Computed values

GaP(110) [F-43m] covered by Cu3VSe4(110) [P-43m] was studied in r2SCAN+rVV10 with HSE06 band edges, where its VBO (Cu3VSe4 − GaP) equals 0.279 eV and its CBO (Cu3VSe4 − GaP) equals -0.237 eV.
CuGaS2(103) [I-42d] covered by CuAlSe2(103) [I-42d], lattice match 3 was studied in r2SCAN+rVV10 with HSE06 band edges, where its VBO (CuAlSe2 − CuGaS2) equals 0.0850 eV and its CBO (CuAlSe2 − CuGaS2) equals 0.211 eV.
Within r2SCAN+rVV10, a CdCl2/Bi2Se3 heterobilayer is found to have an interlayer binding energy per unit area of 10.5 meV/Å^2, a d_int of 3.41 angstrom and an interlayer dipole step of -0.0652 eV.
AlOCl on WTe2 was studied in r2SCAN+rVV10, where its interlayer binding energy per unit area equals 12.6 meV/Å^2, its d_int equals 3.68 angstrom and its interlayer dipole step equals -0.119 eV.
the InAlP (In content 18.75%)/MgSSe (Se content 18.75%) heterojunction grown on GaAs(110) was studied in HSE06 with spin–orbit coupling (remark: this method failed a lab check: barrier for electrons), where its CBO (MgS0.8125Se0.1875 − In0.1875Al0.8125P) equals 0.379 eV.
Fm-3m NdN(100) on P-4m2 Si3Ge(110) [diamond structure (100)] was studied in r2SCAN+rVV10 with HSE06 band edges (remark: 4f levels left out), where its VBO (NdN − Si3Ge) equals -0.0385 eV and its CBO (NdN − Si3Ge) equals -0.368 eV.
Pt(100) [Fm-3m] on a NaErS2(10-14) [R-3m] substrate was studied in r2SCAN+rVV10 with HSE06 band edges (remark: this method failed a lab check: a barrier's change between two metals on one substrate; 4f levels left out), where its barrier height ΦBn equals 1.28 eV and its barrier height ΦBp equals 1.85 eV.
GaSe(0001) [P6_3/mmc] covered by PbSe(111) [Fm-3m] was studied in r2SCAN+rVV10 with HSE06 band edges, where its VBO (PbSe − GaSe) equals 1.43 eV and its CBO (PbSe − GaSe) equals -0.0528 eV.